Simulation summary

compound, space group, case, method, result, lab value
Tl₄SiS₄, "Cc, No. 9", "Cd_Tl (site 1 of 4), doped with 6.25% cadmium", DFT-HSE06, calculated largest spacing between adjacent energy levels near the Fermi level 1.154 eV; calculated E_LUMO − E_HOMO 0.725 eV; total spin magnetic moment of the cell 1 μB; largest local magnetic moment (spin contribution) 0.159 μB, undoped Tl4SiS4 (phase not stated): band gap = 2.2 eV
AuAsS₄, "P-1, No. 2", "V_S× (site 2 of 4), supercell size: 36 atoms", HSE06+D3(BJ), calculated largest spacing between adjacent energy levels near the Fermi level 1.684 eV; calculated E_LUMO − E_HOMO 1.684 eV, -
Ca₂TiO₄, "Fddd, No. 70", "Xeᵢ×, supercell size: 28 atoms", DD-PBE0, calculated largest spacing between adjacent energy levels near the Fermi level 6.347 eV; calculated E_LUMO − E_HOMO 6.347 eV, -
InGaO₃ II, -, -, r2SCAN+rVV10, calculated largest spacing between adjacent energy levels near the Fermi level 2.235 eV; calculated E_LUMO − E_HOMO 2.235 eV, "InGaO3 (β-Ga2O3 type, C2/m): band gap = 3.3 eV (approximate)"